Calculated properties

gas-phase reaction Ir(Me-amd)(CO)2 + NH3 → Ir(NH2)(CO)2 + HMe-amd, Me-amd: N,N'-dimethylacetamidinato / ωB97M-V//PBE0-D3(BJ) (remark: not checked against measurements) / ΔrH(298 K) 119.8 kJ mol⁻¹ / Gibbs energy change on reaction at 298 K and 1 bar 112 kJ mol⁻¹ / Gibbs energy change on reaction at 500 K and 1 bar 103 kJ mol⁻¹ / Gibbs energy change on reaction at 700 K and 1 bar 94 kJ mol⁻¹
gas-phase reaction SiCl(CH3)3 + Si(OOH)(OSiH3)3 → Si(CH3)3(OOSi(OSiH3)3) + HCl, second reactant: a molecular model of a hydroperoxide; surface modeled: silica / r2SCAN-D4//ωB97X-D3(BJ) (remark: not checked against measurements) / reaction enthalpy ΔH_r (298 K) -5.3 kJ mol⁻¹